According to GGA-PBEsol, RbFeH₄ [P4/mmm, tetragonal] (remark: not the ground state) has an electronic density of states near the Fermi level (within about 0.4 eV) of 0.746 states/eV per atom and a largest single-site spin moment (m_max) of 1.484 Bohr magnetons.
According to GGA-PBEsol, Mg₄CuO₅ [I4/mmm, tetragonal] (under biaxial strain of -2% in the (001) plane) has an electronic density of states near the Fermi level (within about 0.2 eV) of 0.289 states/eV per atom, an elastic strain energy of 7.656 meV/atom and an average of the two in-plane principal stresses (tension taken as positive) of -6.794 GPa.